Within SCAN, V2Re (P-3m1) (remark: doubtful: it includes the strain energy of another functional's geometry) is found to have a heat of formation of -0.41 eV atom⁻¹.
Rh3AsP (I212121) was studied in optPBE-vdW, where its heat of formation equals -0.49 eV atom⁻¹.
Within LDA, chalcopyrite cadmium germanium phosphide (I-42d) is found to have a heat of formation of -0.09 eV atom⁻¹. Experiment gives it a formation enthalpy of -97.2 kJ/mol.
PbGe2SSeTe (I4mm) was studied in PET-MAD-S 1.6 (machine-learned potential), where its heat of formation equals -0.26 eV atom⁻¹.
Within PET-OMat-S (machine-learned potential), AgInGeTeS3 (P1) is found to have a heat of formation of -0.34 eV atom⁻¹.
Pt3Ge2 (P-3m1) was studied in optB88-vdW, where its heat of formation equals -0.30 eV atom⁻¹.
Within AM05, LaPdGa3 (I4mm) (remark: doubtful: it includes the strain energy of another functional's geometry) is found to have a heat of formation of -0.76 eV atom⁻¹.
Within r2SCAN+D3(BJ), Sb2S2Te (R-3m) is found to have a heat of formation of -0.18 eV atom⁻¹.
Within mBEEF, Na2RbRhCl6 (R3) (remark: doubtful: it includes the strain energy of another functional's geometry) is found to have a heat of formation of -1.59 eV atom⁻¹.
Within MACE-MPA-0 (machine-learned potential), PtCd2In (P4/mmm) is found to have a heat of formation of -0.14 eV atom⁻¹.
RbSbO2 (C2/c) was studied in SevenNet-0 (machine-learned potential), where its heat of formation equals -1.55 eV atom⁻¹.
Within RPA@r2SCAN, CaSrNF (R3m) is found to have a heat of formation of -1.96 eV atom⁻¹.
Within PET-OMat-S (machine-learned potential), Pt3Cu2 (R-3m) is found to have a heat of formation of -0.14 eV atom⁻¹.
NbIr4 (I4/m) was studied in MS2 (remark: doubtful: it includes the strain energy of another functional's geometry), where its heat of formation equals -0.35 eV atom⁻¹.
Within RPA@r2SCAN, Ni4MgSb (C2/m) is found to have a heat of formation of -0.12 eV atom⁻¹.
V3Cu4 (P6/mmm) was studied in PBEsol, where its heat of formation equals 0.22 eV atom⁻¹.
Within HSE06, Sr2OsO6 (P-3) is found to have a heat of formation of -1.74 eV atom⁻¹.
Within HSE06, ReIn (P6/mmm) is found to have a heat of formation of 0.35 eV atom⁻¹.
PtRh2Cd (Cmmm) was studied in PET-MAD-S 1.6 (machine-learned potential), where its heat of formation equals -0.10 eV atom⁻¹.
Within SCAN+rVV10, SnGeBi2Se5 (R3m) is found to have a heat of formation of -0.27 eV atom⁻¹.
SrCaSc4O8 (F-43m) was studied in MACE-MPA-0+D3(BJ) (machine-learned potential), where its heat of formation equals -3.58 eV atom⁻¹.
Within r2SCAN, AgCu2AlO4 (I-42m) is found to have a heat of formation of -1.31 eV atom⁻¹.
Within HSE06, TaMoGa (I4mm) is found to have a heat of formation of -0.25 eV atom⁻¹.
Within PET-MAD-S 1.6 (machine-learned potential), TaW2MoP4 (Pmm2) is found to have a heat of formation of -0.61 eV atom⁻¹.